Computed values

Within PBEsol, SnPbZr6O8F12 (F-43m, cubic) is found to have a volume of 12 Å³/atom. Within MACE-MPA-0 (machine-learned potential), a manganese substitutional on silver (Mn_Ag) in rock-salt AgCl (Fm-3m, cubic) (1 in 16) is found to have a substitution energy of -1.0 eV. Within HSE06, AlBAs2 (R3m, rhombohedral) is found to have a calculated band gap of 1.2 eV. TiVSi4 (P21/m) was studied in PET-OMat-S (machine-learned potential), where its bulk modulus equals 141 GPa. Within vdW-DF, TiW2NiGe8 (Pm, monoclinic) is found to have a calculated band gap of 0.0 eV. alpha-NaHg(001) surface (10.7 Å film) was studied in PBE, where its surface energy equals 0.2 J/m2. Within PBE, the (10-10) surface of wurtzite HgTe (P63mc) (8.0 Å film) is found to have a surface energy of 0.1 J/m2. Within PBEsol, an aluminum substitutional on tin (Al_Sn) (site 1 of 2) in MgCdSn2O6 (R3, rhombohedral) (25% Al) is found to have a lattice constant a of 5.305 Å, a lattice constant c of 14.31 Å, a mean distance from the doped site to its 6 nearest neighbours of 1.957 Å and a change in volume per atom of -4.166 %. Within PBE, TaNbP2 (Imm2, orthorhombic) is found to have a lattice constant a of 3.333 Å, a lattice constant b of 3.347 Å and a lattice constant c of 11.42 Å. RuCoNi(100) surface (P21/m, monoclinic) (8.7 Å film) was studied in r²SCAN+rVV10, where its density of states within about 0.2 eV of the Fermi level equals 1.120 states/eV per atom, its spin polarisation near the Fermi level equals -26.51 % and its largest spin moment on one atom equals 2.031 μB. Within SCAN, cubic NaZnF3 is found to have a mean electron effective mass of 0.48 m_e. rutile SnO2(100) surface (9.5 Å film) was studied in LDA, where its electron affinity equals 6.8 eV. As measured, SnO2 (P42/mnm) has an electron affinity of 4.8 eV. Within revPBE, a sheet of Sn2Pt2Se3S5 (remark: doubtful: it includes the strain energy of another functional's geometry) is found to have a formation energy of -0.3 eV/atom. Within PBE, Al3As2Sb(11-20) surface (P3m1, trigonal) (10.3 Å film) (remark: doubtful: it includes the strain energy of another functional's geometry) is found to have a surface energy of 0.6 J/m2. Within r²SCAN, GeSi2C2Sn(100) surface (Imm2, orthorhombic) (6.2 Å film) is found to have a surface energy of 1.6 J/m2. A neutral magnesium-on-silicon antisite (Mg_Si) in MgIr2Si (Fm-3m, cubic) (32-atom cell) was studied in r²SCAN, where its mean outward shift of the defect site's first shell of neighbours equals 0.077 Å and its largest shift of a host atom equals 0.077 Å. GeSiO4 (Pmmm, orthorhombic) was studied in PBEsol, where its shear modulus (Hill average) equals 165.2 GPa and its Young's modulus (Hill average) equals 409.2 GPa. A phosphorus substitutional on selenium (P_Se) (site 2 of 3) in HfPtSe3Te (P3m1, trigonal) (under -1% of biaxial strain in the (0001) plane, 8.33% P) was studied in optB88-vdW, where its density of states within about 0.4 eV of the Fermi level equals 0.296 states/eV per atom. Within RPBE, Ti2MnCo(110) surface (P4/mmm, tetragonal) (8.4 Å film) is found to have a calculated band gap of 0.0 eV. Within LDA, BeZnO2 (P3m1, trigonal) is found to have a formation energy of -2.3 eV/atom. A sheet of LiO4I (I41/a, tetragonal) (2 layers) was studied in PBEsol+D3(BJ), where its ionization energy equals 8.3 eV. Pd2Ni3(001) surface (Immm, orthorhombic) (6.8 Å film) was studied in PBE, where its density of states within about 0.2 eV of the Fermi level equals 1.748 states/eV per atom, its spin polarisation near the Fermi level equals -78.00 % and its largest spin moment on one atom equals 0.864 μB. TiSnSe4(110) surface (Imma, orthorhombic) (10.4 Å film) was studied in MACE-MPA-0 (machine-learned potential), where its surface energy equals 0.2 J/m2. HfTi2N3 (P-3m1, trigonal) was studied in PBE, where its density of states within about 0.4 eV of the Fermi level equals 0.365 states/eV per atom.